Simulation summary

Task: estimate the HSE06 on r²SCAN geometries result for an O atom (bonded to 2 In and 2 Zn; 3.31 Å from the defect) at interstitial H (charge +1; as a hydroxyl; nearest metals Zn at 2.4 Å, In at 2.5 Å, Zn at 2.8 Å, Zn at 2.9 Å and Ga at 3.2 Å) in low-density a-InGaZnO4 (ρ = 4.75 g/cm³) (remark: such values missed their lab check; a learned potential made the glass; includes a lasting rearrangement of the glass).
Answer: quadrupole coupling C_Q of ¹⁷O -2.92 MHz